Computed values

Task: estimate the AM05 result for tetragonal Hf2CrIr (space group P4/mmm, No. 123).
Answer: computed E_g 0.00 eV